Calculations on a Co-for-Pt substitution in orthorhombic La$_2$PtAuZn$_4$ (Amm2, orthorhombic) (substitution level 1/4) with WC yield an average DOS within approximately ±0.4 eV of the Fermi level of 0.556 states/eV per atom.

With HSE06, we obtain for the (110) surface of tetragonal PdNi$_4$ (I4/mmm, tetragonal) (9.0 Å thick film) a computed E$_{gap}$ of 0.0 eV.

Calculations on monoclinic HfVO$_4$ (P2/c, monoclinic) with PBEsol+DMFT yield a largest long-lived d-shell local moment in the paramagnetic state of 0.985 μB and a largest instantaneous d-shell moment m$_{inst}$ of 1.539 μB.

With r2SCAN, we obtain for triclinic InAl$_5$P$_2$As$_4$ (P1, triclinic) a directional harmonic mean hole mass ⟨1/m$_h$*⟩⁻¹ of 0.296 mₑ.

With r2SCAN, we obtain for tetragonal GaAl$_4$As$_3$Sb$_2$ (I$\bar{4}$m2, tetragonal) a directional harmonic mean hole mass ⟨1/m$_h$*⟩⁻¹ of 0.209 mₑ.

With DD-r2SCANH, we obtain for monoclinic AgRhF$_4$ (P2$_1$/c, monoclinic) a computed maximum gap around the Fermi energy of 2.935 eV and a computed electronic gap between occupied and empty levels of 2.935 eV.

With PBEsol, we obtain for the (10-10) surface of Ca3Mg3In2Ga (P-62m) (13.7 Å film) a surface energy σ of 0.9 J/m2.

Calculations on a neutral vacancy on the Pt sublattice (site 3 of 4) in tetragonal YSc$_2$Pt$_9$ (P4/mmm, tetragonal) (24-atom simulation cell) with r2SCAN yield an average DOS within approximately ±0.4 eV of the Fermi level of 0.629 states/eV per atom.

Calculations on a neutral Ti vacancy (site 1 of 2) in Ti5TaIr2 (P-4m2) (32-atom cell) with optB86b-vdW yield an average DOS within approximately ±0.4 eV of the Fermi level of 1.199 states/eV per atom.

With EAM (force field), we obtain for tetragonal Ta$_2$WMo (P4/mmm, tetragonal) (remark: without LO-TO splitting) a top zone-centre optical mode of 209 cm^-1.

Calculations on Cu3Au-type TiPt$_3$ with r2SCAN+SOC yield an average DOS within approximately ±0.4 eV of the Fermi level of 0.663 states/eV per atom.

With SevenNet-0 (machine-learned potential), we obtain for a vanadium-for-W substitution (14-fold site) in tetragonal Ta$_3$W$_4$Cr (P4/mmm, tetragonal) (substitution level 1/16) a substitutional energy of 0.1 eV.

Calculations on monoclinic Au$_4$Ag$_2$CdSn$_2$ (Cm, monoclinic) with PET-OMat-S (machine-learned potential) yield an elastic Debye temperature θ$_D$ of 121.7 K.

Calculations on the (100) surface of tetragonal HfGeO$_4$ (P4/nbm, tetragonal) (5.1 Å thick film) with r2SCAN+D3(BJ)-ATM yield a surface energy σ of 1.1 J/m2.

Calculations on a sheet of HfZr3Se8 (R-3m) (1 layer) with rVV10 yield an electron affinity (EA) of 5.2 eV.

With EAM (force field), we obtain for orthorhombic W$_2$Pt$_2$AgAu (Imma, orthorhombic) a Hill-averaged shear modulus G$_H$ of 30.23 GPa, a Young's modulus (Voigt–Reuss–Hill average) of 84.96 GPa, a highest Γ-point phonon frequency of the simulation cell of 170.5 cm^-1, an excess enthalpy over a mechanical mixture of P4/nmm WPtAg and P4/nmm WPtAu of -3.978 meV atom⁻¹, a Poisson's ratio ν$_H$ in the Hill approximation of 0.405 and an isotropic aggregate V$_P$ of 3.248 km/s.

Calculations on an Y-for-La substitution in trigonal Mg$_3$La$_3$PdAu$_2$ (P31m, trigonal) (substitution level 1/9) with HSE06 yield an average DOS within approximately ±0.4 eV of the Fermi level of 0.700 states/eV per atom.

Calculations on the neutral O interstitial in tetragonal Cu$_2$In$_3$Ga (P$\bar{4}$m2, tetragonal) (24-atom simulation cell) with PBEsol yield an average DOS within approximately ±0.4 eV of the Fermi level of 0.330 states/eV per atom.

With HSE06, we obtain for the (001) surface of orthorhombic LaPdSn$_2$ (Cmcm, orthorhombic) (6.9 Å thick film) a computed E$_{gap}$ of 0.0 eV.

Calculations on the (010) surface of orthorhombic Ba$_2$CuZn (Amm2, orthorhombic) (14.0 Å thick film) with r2SCAN yield a surface energy σ of 0.5 J/m2.

With r2SCAN, we obtain for the (10$\bar{1}$0) surface of hexagonal La$_2$PtAs$_2$ (P6$_3$/mmc, hexagonal) (3.8 Å thick film) an IP of 2.8 eV.

With PBEsol, we obtain for a Fe-for-Si substitution in zircon-type HfSiO$_4$ (substitution level 1/8) a computed maximum gap around the Fermi energy of 2.078 eV and a computed electronic gap between occupied and empty levels of 0.000 eV. Experimentally, undoped HfSiO4 (amorphous) has a band gap of 6.0 eV.

With HSEsol, we obtain for the (10-10) surface of Ag2Cr2TiSe6 (P-31m) (16.3 Å film) (remark: doubtful: this k-mesh is coarse for a metal) an electron affinity (EA) of 4.9 eV.

Calculations on rhombohedral LaPtPdIn (R3m, rhombohedral) with PET-OMat-S (machine-learned potential) (remark: without LO-TO splitting) yield a top zone-centre optical mode of 164 cm^-1.

Calculations on the (0001) surface of ilmenite-type CoTiO$_3$ (18.4 Å thick film) with PBEsol yield a mean nearest-neighbour (NN) spacing of 1.892 angstrom, a z$_{max}$ − z$_{min}$ of the slab's atomic positions of 16.73 angstrom and a minimum atomic pair distance r$_{min}$ of 1.824 angstrom.

With r2SCAN, we obtain for a neutral In-on-Ge antisite defect in rhombohedral CdIn$_2$GeO$_6$ (R3, rhombohedral) (relative to the pure elements, supercell of 40 atoms) a formation energy E$_f$ of 2.4 eV.

Calculations on the (100) surface of orthorhombic InB$_4$Sb$_5$ (Imm2, orthorhombic) (3.7 Å thick film) with r2SCAN yield a mean nearest-neighbour (NN) spacing of 2.265 angstrom, a z$_{max}$ − z$_{min}$ of the slab's atomic positions of 3.046 angstrom and a minimum atomic pair distance r$_{min}$ of 2.194 angstrom.

Calculations on orthorhombic Mo$_2$WNi$_3$P$_3$ (Amm2, orthorhombic) with BEEF-vdW yield a formation energy from the elements of -0.5 eV atom⁻¹.

With PBEsol+SOC, we obtain for the PrPd2Si2 (100) surface (I4/mmm) (4.1 Å slab) (remark: not the ground state) a surface energy σ of 1.6 J/m2.

Calculations on a neutral vacancy on the Ni sublattice in orthorhombic V$_3$Ni$_4$Si$_4$ (Immm, orthorhombic) (relative to the pure elements, supercell of 33 atoms) with MACE-MPA-0 (machine-learned potential) yield a formation energy E$_f$ of 1.4 eV.

With r2SCAN, we obtain for orthorhombic V$_4$Cr$_3$Ru (Pmmm, orthorhombic) a formation energy from the elements of -0.1 eV atom⁻¹.

Calculations on the (11$\bar{2}$0) surface of hexagonal BaPtZn (P6$_3$/mmc, hexagonal) (8.8 Å thick film) with r2SCAN yield a vacuum work function of 2.8 eV.